DFT results

DFT (r2SCAN) run on TlGdP₄O₁₂ in C2/c, no. 15 finished: mean atomic volume = 14 A^3/atom